{"compound": "interstitial H atom near the interface of Al₂O₃ with In₀.₅Ga₀.₅As(110)", "system": "0.1 Å into the In0.5Ga0.5As from interface 2, the lower (110) face of In0.5Ga0.5As against Al2O3, bonded to 1 As at charge +1, bonded to 1 Ga at charge -1", "method": "r²SCAN", "remark": "one site in one model; one charge is only metastable; its depth differs with its charge; the same calculation in HSE06 missed its lab check", "thermodynamic charge-state transition energy (+1/0) from the valence band top of In₀.₅Ga₀.₅As [eV]": 0.88, "thermodynamic charge-state transition energy (+1/-1) from the valence band top of In₀.₅Ga₀.₅As [eV]": 0.36}